Ca-Zn-Ga-Al compound CaZn2GaAl (I-4m2, #119) by DFT (PBEsol) -> ρ(300 K) 10 μΩ-cm
Hf3Ta2NbC6 (P-3m1) by DFT (PBEsol) -> ρ(300 K) 17 μΩ-cm
platinum cadmium phosphide (Pt5CdP) (P4/mmm, #123) by DFT (PBEsol) -> ρ(300 K) 15 μΩ-cm
molybdenum nickel arsenide (MoNiAs) (P-62m, #189) by DFT (PBEsol) -> ρ(300 K) 85 μΩ-cm